First-principles data

crystal & symmetry & system & method & O surface-atom displacement along the outward normal, referenced to the slab center [Å] \\
\hline
Sr2In2O5 (100) surface & C2/m, no. 12 & O-terminated, with SrO beneath & r²SCAN & -0.08 \\